First-principles data

Calculations on Cu5Te2S2 [C2/m] with DFT (r2SCAN) yield a S 3p PDOS per atom integrated over occupied states of 5.0 and an occupied S 3p band center relative to the Fermi level of -4.33 eV.
With DFT (r2SCAN), we obtain for Sc9Zr4Al11 [Cmmm] a site-projected magnetic moment of Zr of 0.06 μ_B.